We ran DFT (LDA) on hexagonal BeAl (P-6m2) (under an applied pressure of 6 GPa) and found that its volume per atom is 11.7 Å^3/atom.

Experimentally, AlSb (F-43m) has a smallest direct gap of 2.2 eV. We ran GW (G0W0@PBE) on wurtzite aluminium antimonide and found that its calculated Eg (direct) is 1.457 eV.

We ran DFT (r2SCAN) on monoclinic ordered In0.5Ga0.25Al0.25P (Cm) ((001) biaxial strain, ε = -1%) and found that its longest Ga bond length in the first coordination shell is 2.384 angstrom and its (001) out-of-plane strain is 0.821 %.

We ran DFT-PBEsol on orthorhombic ordered BaZr0.5Ti0.5O3 (Pmm2) (+0.75% uniaxial strain parallel to [001]) (remark: doubtful) and found that its hole conductivity effective mass (directional harmonic mean) is 1.296 m_0.